| crystal | space group | system | method | remark | result |
|---|---|---|---|---|---|
| AgAu2InBi2 | P-4m2 | - | r²SCAN | - | heat of formation 0.0 eV/atom |
| tetragonal ZrRu$_{2}$Si$_{2}$ | I4/mmm | - | PET-OMAD-S (machine-learned potential) | - | bulk modulus 189 GPa |
| tetragonal Ca$_{2}$MoWO$_{8}$ | I$\bar{4}$ | 1 + 1 superlattice | PET-OMat-S (machine-learned potential) | - | θ$_{D}$ from elastic constants 331.0 K |
| monoclinic Mg$_{2}$YLuAu$_{4}$Zn$_{4}$ | P2/c | 2 + 2 superlattice | r²SCAN | - | volumetric mass density 10.12 g/cm³; mean nearest-neighbour distance 2.711 Å; a-axis lattice constant 6.493 Å; b-axis lattice constant 8.936 Å; unit cell dimension c 7.700 Å; lattice angle β of the conventional cell 90.04 degrees |
| trigonal ordered Cd$_{0.5}$Hg$_{0.5}$Te | P3m1 | 2 + 2 superlattice | r²SCAN | - | calculated E$_{g}$ 0.2 eV |
| Mg$_{2}$Ga$_{2}$S$_{5}$ | - | isolated sheet, two layers, turned 180°, S over S | rVV10 | - | electron affinity 4.6 eV |
| Zn2InGaP2O2 | Pm | 1 + 1 superlattice | r²SCAN | - | cell volume per atom 17 Å³/atom |
| monoclinic CsRbCu$_{2}$SSe | Cm | 2 + 2 superlattice | r²SCAN | - | conduction-band effective mass 0.39 mₑ |
| tetragonal MgHf$_{2}$In | P4/mmm | - | PET-OMAD-S (machine-learned potential) | - | C44 72.31 GPa; max. Γ phonon freq. (computed cell) 255.8 1/cm; Poisson's ratio (Hill) 0.296; v$_{L}$ (polycrystal) 3.701 km s⁻¹; transverse sound velocity v$_{t}$ of the polycrystalline aggregate 1.992 km s⁻¹; θ$_{D}$ from elastic constants 241.1 K |
| orthorhombic VMoNi$_{4}$ | Pmmn | 2 + 2 superlattice | PET-OMat-S (machine-learned potential) | - | Voigt–Reuss–Hill shear modulus 94.21 GPa; E$_{VRH}$ 246.2 GPa; Poisson's ratio (Hill) 0.306; v$_{L}$ (polycrystal) 6.150 km s⁻¹; transverse sound velocity v$_{t}$ of the polycrystalline aggregate 3.249 km s⁻¹; θ$_{D}$ from elastic constants 474.5 K |
| rhombohedral BaSrGaNbO$_{6}$ | R$\bar{3}$m | 2 + 2 superlattice | HSE06+BSE | - | binding energy of the lowest zero-momentum exciton 0.816 eV; n$_{BSE}$(589 nm) 2.231 |
| ZrTiAl6 | P4/nmm | 2 + 2 superlattice | LDA | - | average DOS within approximately ±0.4 eV of the Fermi level 0.330 states/eV per atom; Voigt–Reuss–Hill shear modulus 92.34 GPa; E$_{VRH}$ 218.1 GPa; Poisson's ratio (Hill) 0.181; v$_{L}$ (polycrystal) 7.723 km s⁻¹; transverse sound velocity v$_{t}$ of the polycrystalline aggregate 4.821 km s⁻¹ |
| B2 PdAl | Pm$\bar{3}$m | - | MS2 | - | cell volume per atom 14 Å³/atom |
| tetragonal Hf$_{2}$Zr$_{2}$C | P4mm | 2 + 2 superlattice | PET-OMAD-S (machine-learned potential) | - | Voigt–Reuss–Hill shear modulus 61.73 GPa; E$_{VRH}$ 159.6 GPa; Poisson's ratio (Hill) 0.293; v$_{L}$ (polycrystal) 4.641 km s⁻¹; transverse sound velocity v$_{t}$ of the polycrystalline aggregate 2.513 km s⁻¹; θ$_{D}$ from elastic constants 314.4 K |
| tetragonal Sc$_{2}$HfTl | P4/mmm | - | HSE06 | - | cell volume per atom 23 Å³/atom |
| SrO4 | P2/m | - | SevenNet-0 (machine-learned potential) | doubtful: it relaxed to a cell whose proportions differ from the given one's by over 8% | heat of formation -1.1 eV/atom |